NiCuAl3 intermetallic (R3m, no. 160), (11-20) face, film thickness 5.5 Å | r2SCAN (remark: doubtful) | density of states within about 0.2 eV of the Fermi level 0.413 states/eV per atom
WSTe (R3m, no. 160) | GW (G0W0@r2SCAN) | calculated smallest direct gap 2.144 eV
InGa2As3 (indium gallium arsenide) (P1, no. 1), Sn at the In position (Sn_In), 1/6 substitution | PBEsol (remark: doubtful) | substitution energy 0.51 eV
Pt5In intermetallic (C2/m, no. 12) | r2SCAN+SOC | density of states within about 0.2 eV of the Fermi level 0.812 states/eV per atom
BiTeSe4 (P-1, no. 2), ultrathin sheet, number of layers: 3 | rVV10 | density of states within about 0.2 eV of the Fermi level 0.584 states/eV per atom
Sc2Pt8As (P4/mmm), P substituting for As, 1 in 4 | PBEsol | density of states within about 0.4 eV of the Fermi level 0.409 states/eV per atom
BPSe4 (I-4, no. 82), (100) face, film thickness 5.6 Å | optB86b-vdW | electron affinity 4.37 eV
NbMnCoGa (F-43m), (110) surface, 4.2 Å film | HISS (remark: doubtful) | ionization energy 4.42 eV
Ti7Al intermetallic (Fm-3m, no. 225), Si at the Al position (Si_Al), 1/4 substitution | r2SCAN | substitution energy -0.67 eV
AlSiO3 (P-31m, no. 162) | r2SCAN | formation energy -2.94 eV/atom
Ir2O2F3 (C2/c), (001) surface, 13.6 Å film | PBEsol | work function 6.30 eV
Ta3Mo5 intermetallic (Cmmm, no. 65), neutral antisite Mo on the Ta sublattice (Mo_Ta) (site 2 of 2), periodic cell with 32 atoms | vdW-DF-cx | density of states within about 0.4 eV of the Fermi level 0.552 states/eV per atom
CaIr4Si2 (calcium iridium silicide) (P42/mnm, no. 136) | r2SCAN | volume 15.7 Å³/atom
NbSn3S8 (niobium tin sulfide) (P2/m, no. 10), ultrathin sheet, number of layers: 2 | mTASK | work function 5.55 eV
Zr3RuFe2 intermetallic (P4/mmm, no. 123) | HSE06 | net magnetic moment 0.32 μB/atom
La2Ni4AlP3 (lanthanum nickel aluminum phosphide) (P-4m2, no. 115) | r2SCAN | lattice constant a 4.022 Å | lattice constant c 9.661 Å
BaCaNi (P21/m), (010) surface, 4.2 Å film | r2SCAN | work function 2.53 eV
SnHfS2Te2 (P2/m, no. 10) | LDA | density of states within about 0.2 eV of the Fermi level 0.190 states/eV per atom
Fr2SiCl6 (Fm-3m, no. 225), S at the Cl position (S_Cl), 1/24 substitution | r2SCAN0 | calculated gap between filled and empty levels 2.971 eV | net spin moment of the cell 1 μB | largest spin moment on one atom 0.532 μB
LaIr2Al3 intermetallic (Cmcm, no. 63), neutral Al self-interstitial (Al_i), 24-atom supercell, referenced to the pure elements | SOGGA (remark: doubtful: it includes the strain energy of another functional's geometry) | formation energy 1.53 eV
NbS3-I, Na at the Nb position (Na_Nb) (site 1 of 2), 1/8 substitution | rVV10 | substitution energy 1.56 eV
KVCl6 (potassium vanadium chloride) (F-43m, no. 216), (110) face, film thickness 10.2 Å | HISS | electron affinity 6.19 eV
Ti3Se2 (titanium selenide) (I4/mmm, no. 139), Te at the Se position (Te_Se), 1/10 substitution | HSE06+D3(BJ) (remark: doubtful: it includes the strain energy of another functional's geometry) | substitution energy 1.22 eV
CrRh5 intermetallic (P-62m, no. 189), (10-10) face, film thickness 8.0 Å | HSE12s | density of states within about 0.2 eV of the Fermi level 0.659 states/eV per atom